Calculated properties

DFT-r2SCAN gives a-As18Te55Se27 a static relative permittivity ε_r of 25.326.
DFT-r2SCAN predicts that CaLaMgTaO6 (space group Pc) has an electron effective mass including polaronic renormalisation of 8.3 m_e.
r2SCAN+rVV10 gives Si2N2O(100) (Cmc21) covered by Al(111) (Fm-3m) an interfacial dipole shift of -0.72 eV.
r2SCAN with HSE06 band edges predicts that O vacancy in KLi4NbO5 (space group P-1) (site 2i at 0.42 0.71 0.87) has an E_CBM - E(0/-) of 0.64 eV.
DFT-r2SCAN predicts that tetragonal AuWTi2 (space group P4/mmm) has a main component V_zz of the EFG tensor at Au of -25.9 ×10²¹ V/m², an EFG asymmetry (Au) of 0.00, a magnitude of the Au quadrupole coupling constant of 343 MHz and a highest pure quadrupole resonance frequency of gold of 172 MHz.
DFT-r2SCAN gives monoclinic Bi4CaO9 (space group P2/c) a m_pol (holes) of 5.9 m_e.
r2SCAN+rVV10 predicts that Hg2ZrS2 (space group P-3m1) has a main component V_zz of the EFG tensor at Hg of -1.74 ×10²¹ V/m², an EFG asymmetry (Hg) of 0.00, a magnitude of the Hg quadrupole coupling constant of 16.3 MHz and a highest pure quadrupole resonance frequency of mercury of 8.14 MHz.
DFT-r2SCAN predicts that Na2CrPuS4 (space group P2/m) has an avg. Bader vol. (Na) of 9.2 Å³, an avg. Bader vol. (Cr) of 10.9 Å³, an avg. Bader vol. (Pu) of 19.3 Å³ and an avg. Bader vol. (S) of 29.4 Å³.
HSE06+SOC gives orthorhombic WYC2 (space group Pnma) an undoped Seebeck coefficient at 300 K in the density-of-states scattering model of 10 μV/K, an undoped Seebeck coefficient at 600 K in the density-of-states scattering model of 17 μV/K and an undoped Seebeck coefficient at 900 K in the density-of-states scattering model of 18 μV/K.
DFT-r2SCAN predicts that RhAu2Zn5 (space group I4/mmm) has a main component V_zz of the EFG tensor at Au of 8.29 ×10²¹ V/m², an EFG asymmetry (Au) of 0.00, a magnitude of the Au quadrupole coupling constant of 110 MHz and a highest pure quadrupole resonance frequency of gold of 54.8 MHz.
r2SCAN+SOC predicts that rhombohedral indium(II) telluride (InTe) (space group R3m) (remark: The undoped crystal's own electrons and holes change the coefficient by 10 μV/K or more up to 10¹⁸ per cm³ at 900 K, and the second set's often at heavier doping and lower temperature too. Those values hang on the gap, and on giving electrons and holes the same relaxation time. r2SCAN usually makes a gap too narrow. HSE06 gives these bands a gap of 0.90 eV) has a S_a (undoped, 300 K) of -584 μV/K and an intrinsic c-axis thermopower at 300 K of 553 μV/K.
r2SCAN+SOC gives tetragonal PtNi5 (space group P4/mmm) a magnetic anisotropy constant K of 1.40 MJ/m³, a magnetic anisotropy ΔE of 0.12 meV per magnetic atom, a magnetocrystalline anisotropy field μ₀H_A of 5.0 T, a κ (magnetic hardness) of 1.89 and an upper limit of the energy product of 98 kJ/m³.
DFT-r2SCAN predicts that Y3AuS6 (space group P-1) has an Y RMS displacement per axis at 0 K of 0.042 angstrom, an Au RMS displacement per axis at 0 K of 0.032 angstrom and a S RMS displacement per axis at 0 K of 0.052 angstrom.
r2SCAN+SOC predicts that orthorhombic CoFe2 (space group Cmmm) has a magnetic anisotropy constant K of 0.065 MJ/m³, a magnetic anisotropy ΔE of 0.0047 meV per magnetic atom, a magnetocrystalline anisotropy field μ₀H_A of 0.067 T, a κ (magnetic hardness) of 0.12 and an upper limit of the energy product of 127 kJ/m³.
DFT-r2SCAN gives filled skutterudite Os4ThAs12 (at 300 K) a median phonon mean free path for heat conduction of 24 nm and a κ-weighted median phonon relaxation time of 11 ps.
DFT-r2SCAN gives tetragonal AuCo2MnN (space group P4/mmm) a main component V_zz of the EFG tensor at Au of 1.90 ×10²¹ V/m², an EFG asymmetry (Au) of 0.00, a magnitude of the Au quadrupole coupling constant of 25.2 MHz and a highest pure quadrupole resonance frequency of gold of 12.6 MHz.
DFT-r2SCAN gives Cu2SbAs (space group Amm2) a light transmittance τ_v of a 10 nm layer of 31 %.
DFT-r2SCAN predicts that 193Ir Mössbauer spectroscopy of orthorhombic IrNi2Sr2 (space group Immm) has an iridium quadrupole splitting Δ of -1.47 mm/s, a main component V_zz of the EFG tensor at Ir of -9.11 ×10²¹ V/m² and an EFG asymmetry (Ir) of 0.53.
DFT-r2SCAN gives Vac_{Si}[0] in triclinic lanthanum pyrosilicate (La2Si2O7) (space group P1) (site 1a at 0.58 0.44 0.36, Si-rich) a formation energy E_f of 11.5 eV.
r2SCAN+SOC gives monoclinic GdKP4O12 (space group C2/c) a m_L(Gd) with the spin axis along [1 0 0.10] of 0.014 μ_B and a m_L(Gd) with the spin axis along [0.32 0 1] of 0.013 μ_B.
DFT-r2SCAN gives monoclinic Pt2MgSi2 (space group C2/m) a main component V_zz of the EFG tensor at Pt of 18.8 ×10²¹ V/m² and an EFG asymmetry (Pt) of 0.35.
G0W0 from r2SCAN predicts that alpha-cuprous azide (on the r2SCAN structure) has a calculated E_g of 2.8 eV. Experiment gives it a band gap of 4.17 eV.
DFT-r2SCAN predicts that orthorhombic PtSc3N (space group Cmcm) has a net magnetic moment μ of 0.0 μ_B/atom.
DFT-r2SCAN gives orthorhombic ThMnBa2Se5 (space group Cmc21) a lowest magnon velocity of 0.18 km s⁻¹.
r2SCAN+rVV10 predicts that rhombohedral AlCdSbSe (space group R3m) has a Se c-axis RMS displacement at 298 K of 0.110 angstrom and a u_rms of Se perpendicular to c at 298 K of 0.122 angstrom.
HSE06+SOC predicts that mobile holes (h⁺) in alpha-strontium monouranate has a thermoelectric power (TEP) at 600 K with doping of 1e+18 per cubic centimetre of 810 μV/K, a thermoelectric power (TEP) at 600 K with doping of 1e+19 per cubic centimetre of 612 μV/K, a thermoelectric power (TEP) at 600 K with doping of 1e+20 per cubic centimetre of 414 μV/K and a thermoelectric power (TEP) at 600 K with doping of 1e+21 per cubic centimetre of 215 μV/K.
HSE06+SOC predicts that holes in perovskite SrHfS3 (space group Pnma) has a peak thermoelectric power factor per relaxation time at 600 K of 16 ×10¹⁰ W/(m K² s).
r2SCAN+rVV10 with HSE06 band edges predicts that an YF3(010) (Pnma)/PbS(100) (Fm-3m) stack (remark: this method missed its lab check) has a conduction-band offset (YF3 minus PbS) of 3.32 eV.
DFT-HSE06 predicts that Cr_{Ta} in a-Ta28.57O71.43 (mean over sites) (remark: this method missed its lab check; a learned potential made the glass; often inside a band) has an E_t − E_V, vertical transition 0 → +1 of 0.04 eV.
DFT-r2SCAN predicts that orthorhombic Sn2AuCa (space group Cmcm) has a magnitude of the Au quadrupole coupling constant of 91.7 MHz and a highest pure quadrupole resonance frequency of gold of 52.7 MHz.
r2SCAN with HSE06 band edges gives Bi_{i} in cubic SnBi12O20 (space group I23) (remark: further charges may be stable) an E_CBM - E(3+/+) of 0.95 eV.
DFT-r2SCAN gives monoclinic Sn3PtSr2 (space group Cm) a main component V_zz of the EFG tensor at Pt of -6.15 ×10²¹ V/m² and an EFG asymmetry (Pt) of 0.62.